Computed values

When Mg2B in P-3m1 is calculated with DFT-r2SCAN, the shear modulus is 44 GPa and the Young's modulus is 109 GPa. When Fm-3m TiC(100) on Fm-3m VN(100) is calculated with r2SCAN+rVV10, the work of separation is 1.33 J/m², the shortest distance across is 1.92 Å and the contact potential is 0.867 eV.